Computed values

[r²SCAN+rVV10] NaCuSnTe₂ (102) surface [Pnma]: E_surf = 0.31 J/m2
[r2SCAN] Ac3GaO [Pm-3m], (100) surface: E_surf = 0.59 J/m2